Simulation summary

When Pb4SnSe5 (C2/m) is calculated with PBEsol, the lowest optical phonon at the zone centre (negative if imaginary) is 41.59 cm⁻¹. We ran r²SCAN on the (100) facet of HfFe4Ge2 (P42/mnm) (6.9 Å film) and found that its surface energy is 1.77 J/m2.